First-principles data

| compound | symmetry | system | method | result |
|---|---|---|---|---|
| Ge7S2SeTe4 | #8 | V_S (q = 0) defect (site 1 of 2), 42-site supercell | AM05 | computed HOMO-LUMO gap 0.000 eV |
| tetragonal silicon disulfide | #122 | Re_Si defect, 1 of 8 replaced | r²SCAN0 | computed HOMO-LUMO gap 2.661 eV; M_tot per cell 1 Bohr magnetons; largest atomic spin magnetic moment 0.756 Bohr magnetons |